Computed values

| Formula | Space group | System | Functional | E_vac − E_CBM [eV] |
|---|---|---|---|---|
| ternary skutterudite Rh2Ge3Se3 | - | (01-12) surface plane, terminated by Se over Ge, from the bulk band edges | HSE06 | 3.93 |
| monoclinic Fe1 O6 Sr2 Ta1 | P21/c, #14 | (10-1) surface plane, terminated by 2 O over O, from the bulk band edges | HSE06 | 3.51 |
| tetragonal Ge3 Ru2 | P-4c2, #116 | (100) surface plane, terminated by Ge over 2 Ru, from the bulk band edges | HSE06 | 3.73 |
| monoclinic Ba2 Li3 N4 Ta1 | C2/c, #15 | (10-1) surface plane, terminated by Ba over N, from the bulk band edges | HSE06 | -1.15 |
| trigonal Ca1 O3 Sr2 | P-3m1, #164 | (21-32) surface plane, terminated by Ca1 O3 Sr2 over Ca1 O3 Sr2, from the bulk band edges | HSE06 | -0.20 |
| MgB4 | Pnma | (101) surface, ending in 2 B over B, from the bulk band edges | HSE06 | 2.88 |
| YAgTe2 | P-421m | (001) surface, ending in 2 Te over Y, from the bulk band edges | r2SCAN+rVV10 | 3.91 |
| cubic Ge1 O8 Sr6 | Fm-3m, #225 | (100) surface plane, terminated by Sr2GeO4 over O, from the bulk band edges | HSE06 | 1.64 |
| RbNaS | P4/nmm | (101) surface, ending in Rb over Na, from the bulk band edges | r2SCAN+rVV10 | 0.17 |
| FeSi-type RuGe | - | (111) surface plane, terminated by Ru over 3 Ge, from the bulk band edges | HSE06 | 4.07 |
| monoclinic Ca5 Mn1 O6 | C2/m, #12 | (101) surface plane, terminated by Ca5 Mn1 O6 over Ca5 Mn1 O6, from the bulk band edges | HSE06 | -0.28 |
| Ruddlesden-Popper Ba4Zr3S10 | I4/mmm, #139 | (100) surface plane, terminated by Ba4Zr3S10 over Ba4Zr3S10, from the bulk band edges | HSE06 | 3.86 |
| monoclinic Ba4 C4 F2 Mg1 N8 | P21/c, #14 | (100) surface plane, terminated by N over C, from the bulk band edges | HSE06 | 1.44 |
| orthorhombic Ag1 Hf1 S4 Y1 | Imma, #74 | (011) surface plane, terminated by half a layer of Y over Ag, from the bulk band edges | r²SCAN | 3.17 |
| triclinic As1 S2 | P-1, #2 | (-111) surface plane, terminated by AsS over S, from the bulk band edges | r2SCAN+rVV10 | 3.93 |
| monoclinic Nb1 O2 | P21/c, #14 | (10-1) surface plane, terminated by O over O and Nb, from the bulk band edges | HSE06 | 4.43 |
| CaFe2O4-type SrIn2O4 | - | (101) surface plane, terminated by O (out of InO) over O, In (out of InO) and Sr, from the bulk band edges | HSE06 | 4.05 |
| orthorhombic S3 Sc1 Y1 | Pnma, #62 | (001) surface plane, terminated by 2 S over S, from the bulk band edges | r²SCAN | 4.12 |
| NiCoCr4S8 | F-43m | (310) surface, ending in half a plane of S over Cr (out of NiCoCr2), half a plane of S, half a plane of Cr2S4, half a plane of S, NiCoCr (out of NiCoCr2), half a plane of S and Cr2S4, from the bulk band edges | HSE06 | 5.14 |
| monoclinic Fe2 Li1 N3 Sr2 | C2/c, #15 | (110) surface plane, terminated by half a layer of N over LiSrFe, from the bulk band edges | HSE06 | 1.42 |
| tetragonal La3 Mo1 N5 | I4/mcm, #140 | (101) surface plane, terminated by half a layer of N over La, from the bulk band edges | r²SCAN | 2.86 |
| C4H6ClCuN10 | P2/c | (100) surface, ending in H over N, from the bulk band edges | r2SCAN+rVV10 | 4.76 |
| monoclinic B2 H13 Mg1 N3 | P21/c, #14 | (001) surface plane, terminated by N (out of NH) over half a layer of H, H (out of NH) and HB, from the bulk band edges | r2SCAN+rVV10 | 1.66 |
| FeGa3 | P42/mnm | (111) surface, ending in Ga over 2 Ga, from the bulk band edges | r²SCAN | 4.16 |